Simulation summary

MACE-MPA-0 (machine-learned potential) gives PbZnSnTe3 (space group Imm2) a lowest q = 0 optical phonon frequency ν_opt (minus sign if imaginary) of -92.89 cm^-1.